Relaxed structures from a DFT study of C on As's site at the As core of the 30° Shockley partial in AlAs (F-43m)

They can include metastable forms and reference structures, such as a clean host or a free molecule. Learned potentials proposed many of the starting structures, and made any amorphous part.

The defect in the dipole's cell (Al288As287C, charge -1), relaxed in r2SCAN:
576
Lattice="21.4726 -19.6914 0.9582 20.3661 19.6914 -0.876 0 0 16.0645" pbc="T T T"
As 12.515 9.416 -0.376
Al 14.851 10.226 -0.254
Al 28.781 10.267 -0.314
As 17.194 6.098 -0.205
As 24.186 6.134 -0.176
Al 19.518 6.928 -0.173
Al 26.499 6.956 -0.232
As 19.506 9.393 -0.186
As 26.476 9.416 -0.235
Al 21.827 10.215 -0.182
As 14.879 12.692 -0.228
Al 17.212 13.509 -0.153
Al 24.152 13.499 -0.177
Al 24.249 3.675 -0.12
As 21.836 12.677 -0.146
As 17.279 15.971 -0.063
As 24.182 15.959 -0.1
Al 22.045 0.397 0.027
Al 19.614 16.807 -0.041
C 12.961 -0.451 0.136
Al 14.813 0.255 0.05
Al 26.904 -2.864 0.223
Al 13.01 -2.465 0.252
As 29.343 -6.957 0.384
As 31.692 -3.598 0.37
Al 10.777 -6.224 0.463
Al 31.671 -6.084 0.474
As 10.875 -3.807 0.465
As 8.432 -6.977 0.592
Al 6.12 -2.898 0.71
Al 34.048 -2.818 0.827
As 6.193 -0.426 0.845
Al 3.948 0.44 0.957
As 41.286 -0.42 1.065
Al 38.984 0.414 1.129
As 34.212 -0.373 1.226
As 4.251 2.886 1.206
Al 6.617 3.679 1.268
As 6.663 6.142 1.375
Al 34.544 3.755 1.476
As 34.583 6.206 1.511
As 11.466 2.722 1.637
As 32.236 3.023 1.634
Al 9.015 6.917 1.554
Al 11.349 10.261 1.61
Al 11.984 0.247 1.729
As 13.704 6.127 1.707
Al 29.953 7.018 1.655
As 29.94 9.465 1.674
As 9.669 -0.61 1.755
Al 13.748 3.661 1.765
Al 27.719 3.684 1.826
As 20.699 6.126 1.841
As 27.662 6.147 1.769
Al 16.032 6.941 1.787
Al 23.017 6.944 1.83
As 16.021 9.406 1.765
As 22.992 9.403 1.821
Al 18.348 10.223 1.819
Al 25.308 10.22 1.78
As 25.306 12.677 1.813
As 30.077 -0.429 1.918
As 18.438 2.853 1.889
As 25.415 2.858 1.892
Al 20.756 3.667 1.9
As 18.367 12.686 1.856
Al 20.69 13.508 1.872
Al 23.069 16.804 1.934
As 16.212 -0.412 2.038
As 23.242 -0.422 2.035
Al 18.527 0.398 2.023
Al 25.549 0.4 2.002
As 20.747 15.97 1.959
As 18.763 -16.813 2.207
Al 21.08 -15.985 2.169
As 21.145 -13.524 2.247
As 21.071 -3.689 2.178
As 14.088 -3.62 2.226
Al 16.401 -2.853 2.212
Al 23.387 -2.876 2.181
Al 16.524 -12.677 2.307
Al 23.47 -12.708 2.256
As 16.526 -10.221 2.329
As 23.492 -10.246 2.283
Al 18.841 -9.412 2.285
Al 25.821 -9.434 2.327
As 18.816 -6.957 2.266
As 25.811 -6.972 2.297
Al 14.159 -6.085 2.32
Al 21.133 -6.145 2.25
As 28.096 -3.692 2.271
Al 30.419 -2.831 2.306
Al 32.211 0.67 2.301
Al 28.141 -6.152 2.367
Al 9.586 -3.005 2.373
As 30.501 -10.289 2.47
Al 11.894 -9.427 2.461
As 11.88 -6.979 2.491
As 32.841 -6.948 2.514
Al 7.249 -6.196 2.609
Al 35.185 -6.159 2.728
As 7.27 -3.749 2.667
Al 7.559 0.408 2.731
As 35.242 -3.697 2.816
Al 37.597 -2.884 2.91
As 2.858 -0.422 2.97
Al 0.565 0.42 3.031
As 37.821 -0.427 3.115
Al 35.518 0.377 3.215
As 7.836 2.819 3.264
As 35.666 2.861 3.444
Al 33.43 7.008 3.538
Al 10.226 3.53 3.578
As 10.197 6.033 3.581
As 12.514 9.409 3.641
Al 31.14 3.828 3.674
As 31.101 6.263 3.66
Al 12.513 6.928 3.692
Al 28.779 10.253 3.698
As 14.936 2.847 3.825
As 28.885 2.861 3.823
As 17.208 6.129 3.812
As 24.187 6.133 3.836
Al 19.533 6.944 3.844
Al 26.498 6.958 3.78
As 19.515 9.406 3.829
As 26.471 9.416 3.779
Al 14.848 10.228 3.762
Al 21.837 10.225 3.833
As 14.87 12.697 3.79
Al 24.169 13.511 3.837
As 21.936 2.855 3.916
Al 17.26 3.667 3.881
Al 24.245 3.673 3.892
As 21.85 12.688 3.868
Al 17.204 13.51 3.866
As 24.227 15.976 3.913
As 19.751 -0.417 4.029
As 26.681 -0.423 4.044
Al 22.058 0.398 4.023
Al 28.986 0.382 3.962
As 17.262 15.972 3.961
Al 19.594 16.805 3.978
As 12.736 -0.425 4.091
Al 15.069 0.388 4.06
As 22.23 -16.809 4.171
Al 17.602 -15.988 4.23
Al 24.564 -15.985 4.179
As 17.593 -3.69 4.205
As 24.57 -3.697 4.212
Al 19.896 -2.869 4.174
Al 26.893 -2.871 4.246
As 17.667 -13.522 4.299
As 24.632 -13.524 4.267
Al 19.983 -12.702 4.262
Al 26.969 -12.713 4.33
As 19.998 -10.24 4.29
As 26.999 -10.246 4.348
Al 15.365 -9.396 4.341
Al 22.32 -9.425 4.287
As 22.303 -6.966 4.267
As 15.334 -6.937 4.315
Al 24.628 -6.155 4.291
Al 17.65 -6.141 4.274
Al 12.976 -2.862 4.275
As 13.066 -10.241 4.437
As 29.347 -6.954 4.4
As 31.706 -3.589 4.382
Al 29.337 -9.433 4.453
Al 10.692 -6.129 4.486
Al 31.676 -6.08 4.488
As 10.656 -3.645 4.493
As 8.398 -6.987 4.606
Al 6.188 -2.896 4.718
Al 34.085 -2.849 4.83
As 6.457 -0.43 4.808
Al 4.115 0.411 4.94
Al 32.279 0.669 4.891
As 41.221 -0.421 5.092
Al 38.924 0.418 5.165
As 4.279 2.869 5.213
As 34.421 -0.44 5.26
Al 6.632 3.668 5.271
As 6.672 6.134 5.378
Al 34.567 3.761 5.476
As 34.591 6.21 5.528
Al 9.021 6.908 5.555
Al 11.349 10.261 5.624
As 11.405 2.778 5.708
As 32.278 3.002 5.653
As 13.696 6.115 5.73
Al 29.946 7.02 5.686
As 29.934 9.463 5.695
Al 13.747 3.645 5.806
Al 27.708 3.685 5.815
As 27.655 6.147 5.781
Al 16.029 6.941 5.805
Al 23.022 6.944 5.846
As 16.019 9.405 5.78
As 22.991 9.402 5.838
Al 18.348 10.223 5.834
Al 25.306 10.214 5.798
As 25.296 12.669 5.835
As 18.457 2.86 5.904
As 25.405 2.857 5.904
Al 20.771 3.673 5.917
As 20.706 6.131 5.857
As 18.369 12.685 5.868
Al 20.693 13.509 5.883
Al 23.073 16.81 5.935
As 30.271 -0.363 5.96
Al 18.608 0.404 6.033
Al 25.513 0.399 6.03
As 20.751 15.971 5.964
As 16.314 -0.421 6.051
As 23.212 -0.424 6.057
As 18.747 -16.81 6.226
Al 21.069 -15.983 6.187
As 21.066 -3.69 6.198
Al 16.433 -2.874 6.207
Al 23.382 -2.877 6.2
Al 11.675 0.371 6.218
As 21.14 -13.521 6.264
Al 16.528 -12.672 6.32
Al 23.465 -12.7 6.273
As 16.523 -10.215 6.345
As 23.492 -10.239 6.3
Al 18.84 -9.413 6.303
Al 25.823 -9.427 6.345
As 18.813 -6.958 6.286
As 25.819 -6.963 6.314
Al 14.183 -6.158 6.344
Al 21.129 -6.146 6.267
As 14.136 -3.706 6.276
As 28.121 -3.671 6.284
Al 30.449 -2.795 6.319
Al 11.892 -9.447 6.446
As 11.881 -7.003 6.44
Al 28.151 -6.138 6.384
As 30.504 -10.297 6.48
As 32.838 -6.949 6.531
Al 7.238 -6.215 6.639
Al 9.546 -3.011 6.624
As 7.237 -3.77 6.721
Al 35.181 -6.159 6.754
As 35.229 -3.695 6.857
Al 37.581 -2.876 6.938
As 2.882 -0.414 6.916
Al 0.582 0.421 7
Al 7.382 0.432 6.958
As 9.557 -0.607 7.249
As 37.771 -0.416 7.173
Al 35.469 0.438 7.303
As 7.79 2.853 7.307
As 35.664 2.899 7.473
Al 10.18 3.59 7.647
As 10.181 6.073 7.614
Al 33.423 7.01 7.554
Al 31.118 3.762 7.666
As 31.108 6.213 7.667
Al 12.513 6.935 7.713
As 12.515 9.414 7.657
Al 28.768 10.239 7.718
As 14.964 2.856 7.848
As 28.849 2.884 7.83
As 17.215 6.139 7.828
Al 26.495 6.946 7.8
As 19.513 9.409 7.846
As 26.464 9.402 7.797
Al 14.851 10.227 7.779
As 14.878 12.692 7.804
Al 29.017 0.433 7.913
As 21.939 2.854 7.939
Al 17.282 3.682 7.895
Al 24.25 3.672 7.912
As 24.183 6.13 7.856
Al 19.538 6.949 7.859
Al 21.834 10.223 7.85
As 21.836 12.682 7.886
Al 17.212 13.51 7.879
Al 24.151 13.499 7.855
As 24.176 15.958 7.932
As 26.713 -0.413 8.031
As 17.279 15.971 7.969
Al 19.613 16.808 7.991
As 19.749 -0.415 8.078
Al 15.232 0.411 8.072
Al 22.056 0.397 8.059
As 22.236 -16.81 8.178
Al 24.572 -15.987 8.185
As 17.585 -3.688 8.23
As 24.576 -3.69 8.226
Al 19.894 -2.87 8.196
As 12.983 -0.456 8.158
Al 17.607 -15.977 8.254
As 17.666 -13.511 8.319
As 24.636 -13.526 8.274
Al 19.984 -12.698 8.281
Al 26.976 -12.725 8.341
As 20 -10.237 8.308
Al 22.321 -9.422 8.305
As 22.305 -6.962 8.283
Al 17.646 -6.144 8.295
Al 24.63 -6.149 8.306
Al 13.018 -2.918 8.306
Al 26.901 -2.864 8.254
As 27 -10.256 8.362
Al 15.36 -9.414 8.368
As 15.333 -6.959 8.359
As 29.344 -6.963 8.416
As 31.692 -3.599 8.403
As 13.046 -10.226 8.457
Al 29.339 -9.445 8.468
Al 10.746 -6.304 8.495
Al 31.671 -6.086 8.507
As 10.78 -3.895 8.499
As 8.402 -7.012 8.624
Al 6.111 -2.901 8.742
Al 34.048 -2.819 8.859
As 6.161 -0.429 8.884
Al 3.923 0.442 8.99
As 41.286 -0.419 9.097
Al 38.984 0.415 9.161
As 4.247 2.886 9.241
As 34.213 -0.373 9.258
Al 6.614 3.678 9.313
As 6.661 6.14 9.41
Al 34.544 3.756 9.509
As 34.582 6.206 9.545
Al 9.014 6.909 9.6
Al 11.349 10.259 9.644
As 11.449 2.805 9.717
As 32.236 3.024 9.667
As 13.707 6.132 9.745
Al 29.951 7.01 9.689
As 29.936 9.456 9.708
As 9.611 -0.616 9.788
Al 13.77 3.668 9.83
As 27.659 6.143 9.802
Al 16.037 6.95 9.825
As 16.022 9.412 9.8
Al 25.307 10.218 9.814
As 25.301 12.675 9.846
As 30.076 -0.429 9.949
As 18.452 2.86 9.927
As 25.413 2.857 9.926
Al 20.767 3.673 9.936
Al 27.717 3.681 9.86
As 20.704 6.131 9.875
Al 23.021 6.945 9.865
As 22.992 9.404 9.855
Al 18.35 10.227 9.853
As 18.367 12.689 9.889
Al 20.691 13.51 9.906
Al 25.545 0.399 10.038
As 20.745 15.971 9.992
Al 23.067 16.804 9.969
As 16.298 -0.414 10.136
As 23.236 -0.421 10.078
Al 11.802 0.393 10.135
Al 18.596 0.405 10.089
As 18.761 -16.811 10.239
Al 21.079 -15.984 10.201
As 21.071 -3.687 10.216
Al 16.434 -2.869 10.241
Al 23.388 -2.875 10.216
As 21.144 -13.523 10.279
Al 16.522 -12.674 10.343
Al 23.47 -12.707 10.287
As 23.491 -10.246 10.314
Al 18.839 -9.413 10.32
As 18.814 -6.957 10.305
As 25.81 -6.972 10.328
Al 21.131 -6.144 10.285
As 14.136 -3.701 10.336
As 28.095 -3.692 10.302
Al 30.418 -2.831 10.338
Al 32.21 0.67 10.333
As 16.521 -10.216 10.373
Al 25.82 -9.434 10.358
Al 14.178 -6.154 10.384
Al 28.14 -6.153 10.398
Al 9.575 -3.015 10.432
As 30.502 -10.296 10.506
Al 11.892 -9.443 10.497
As 11.878 -6.998 10.529
As 32.841 -6.95 10.547
Al 7.243 -6.204 10.645
As 7.26 -3.754 10.7
Al 35.185 -6.16 10.761
As 35.242 -3.698 10.848
Al 7.515 0.409 10.773
Al 37.597 -2.884 10.943
As 2.853 -0.422 11.01
As 37.822 -0.428 11.147
Al 0.561 0.42 11.066
Al 35.519 0.377 11.248
As 7.84 2.817 11.306
As 35.666 2.861 11.476
As 10.193 6.035 11.641
Al 33.43 7.008 11.574
Al 10.232 3.531 11.7
Al 31.141 3.828 11.708
As 31.101 6.263 11.695
Al 12.512 6.926 11.735
As 12.513 9.408 11.675
Al 28.779 10.252 11.731
As 17.208 6.128 11.846
Al 26.498 6.958 11.814
As 26.471 9.416 11.812
Al 14.847 10.228 11.798
As 14.87 12.696 11.824
As 14.937 2.845 11.878
As 28.885 2.861 11.857
Al 17.26 3.666 11.917
Al 24.245 3.673 11.927
As 24.187 6.133 11.871
Al 19.532 6.944 11.878
As 19.515 9.406 11.862
Al 21.836 10.225 11.867
As 21.85 12.688 11.902
Al 17.204 13.509 11.9
Al 24.169 13.51 11.872
As 24.227 15.975 11.946
Al 28.986 0.382 11.995
As 21.936 2.855 11.955
As 17.262 15.971 11.994
Al 19.594 16.805 12.012
As 19.753 -0.415 12.112
As 26.682 -0.423 12.078
Al 15.079 0.386 12.127
Al 22.06 0.399 12.077
As 22.228 -16.809 12.204
Al 24.561 -15.984 12.214
As 24.57 -3.697 12.246
Al 19.899 -2.869 12.216
Al 17.602 -15.988 12.262
As 17.666 -13.521 12.333
As 24.631 -13.523 12.299
Al 19.983 -12.702 12.295
As 19.998 -10.24 12.324
Al 22.32 -9.425 12.32
As 22.303 -6.966 12.3
Al 24.628 -6.155 12.323
Al 17.65 -6.139 12.315
As 17.596 -3.687 12.251
Al 12.977 -2.866 12.342
Al 26.893 -2.871 12.278
As 12.75 -0.424 12.305
Al 26.967 -12.712 12.365
As 26.998 -10.245 12.38
Al 15.365 -9.393 12.395
As 29.346 -6.952 12.431
As 15.333 -6.934 12.4
As 31.706 -3.589 12.414
As 13.066 -10.24 12.477
Al 29.336 -9.432 12.486
Al 10.691 -6.13 12.52
Al 31.676 -6.08 12.52
As 10.655 -3.646 12.536
As 8.397 -6.989 12.64
Al 6.188 -2.896 12.757
Al 34.085 -2.849 12.862
As 6.455 -0.432 12.858
Al 32.28 0.669 12.923
Al 4.115 0.411 12.98
As 41.221 -0.421 13.129
Al 38.924 0.416 13.199
As 4.277 2.87 13.247
As 34.422 -0.44 13.291
Al 6.631 3.668 13.308
As 6.67 6.136 13.412
Al 34.567 3.76 13.509
As 34.592 6.209 13.563
Al 9.016 6.922 13.6
As 32.279 3.002 13.686
Al 29.948 7.026 13.72
As 29.938 9.471 13.729
Al 11.349 10.264 13.657
As 11.437 2.657 13.791
Al 27.709 3.688 13.849
As 13.693 6.104 13.764
As 27.657 6.15 13.815
Al 16.022 6.93 13.842
As 16.018 9.398 13.814
Al 25.307 10.216 13.832
As 18.444 2.853 13.941
As 25.407 2.859 13.939
Al 13.719 3.63 13.865
As 20.701 6.126 13.891
Al 23.018 6.942 13.88
As 22.991 9.4 13.871
Al 18.346 10.219 13.868
As 18.368 12.682 13.901
As 25.3 12.67 13.869
Al 20.692 13.507 13.917
As 30.273 -0.363 13.992
Al 20.761 3.667 13.953
As 20.752 15.97 13.997
Al 23.075 16.809 13.97
As 23.219 -0.425 14.1
Al 18.543 0.399 14.1
Al 25.517 0.4 14.066
Al 21.068 -15.983 14.22
As 21.068 -3.691 14.237
Al 16.408 -2.853 14.237
Al 23.383 -2.878 14.236
As 16.231 -0.407 14.161
As 18.747 -16.811 14.257
As 21.14 -13.522 14.296
Al 23.465 -12.7 14.306
As 23.492 -10.239 14.331
Al 18.842 -9.411 14.338
As 18.815 -6.956 14.324
As 25.819 -6.962 14.345
Al 21.131 -6.146 14.302
As 28.122 -3.67 14.316
Al 16.53 -12.674 14.356
As 16.527 -10.218 14.388
Al 25.823 -9.426 14.377
Al 14.162 -6.089 14.412
Al 28.151 -6.136 14.415
As 14.099 -3.624 14.38
Al 30.45 -2.795 14.351
As 30.501 -10.287 14.515
Al 11.893 -9.432 14.483
As 11.882 -6.986 14.477
As 32.838 -6.946 14.563
Al 11.905 0.231 14.627
Al 7.243 -6.21 14.675
Al 9.554 -3.001 14.684
Al 35.181 -6.158 14.787
As 7.245 -3.767 14.755
As 35.229 -3.695 14.89
Al 37.581 -2.877 14.971
As 2.887 -0.415 14.956
Al 0.586 0.42 15.036
Al 7.43 0.442 14.99
As 37.771 -0.417 15.206
As 9.6 -0.603 15.308
Al 35.469 0.437 15.336
As 7.809 2.865 15.334
As 35.665 2.897 15.505
As 10.184 6.071 15.641
Al 33.424 7.016 15.587
Al 10.219 3.583 15.668
Al 31.119 3.764 15.698
As 31.11 6.217 15.7
Al 12.511 6.937 15.742
Al 29.022 0.434 15.945
As 14.913 2.764 15.879
As 28.851 2.886 15.862
Al 17.227 3.625 15.927
As 21.937 2.854 15.971
As 19.737 -0.417 16.111
As 26.72 -0.413 16.064
As 22.236 -16.81 16.21
Al 24.57 -15.987 16.217
Al 19.879 -2.871 16.229
Al 17.608 -15.981 16.287
As 24.634 -13.526 16.306
Al 19.985 -12.699 16.314
As 20.003 -10.239 16.34
Al 22.324 -9.423 16.337
As 22.308 -6.964 16.315
Al 24.633 -6.15 16.338
Al 17.642 -6.128 16.328
As 17.57 -3.676 16.263
As 24.58 -3.691 16.259
As 17.669 -13.517 16.351
Al 26.973 -12.723 16.373
As 26.999 -10.254 16.394
Al 15.357 -9.399 16.401
As 15.329 -6.943 16.393
As 13.047 -10.22 16.49
Al 29.335 -9.437 16.501
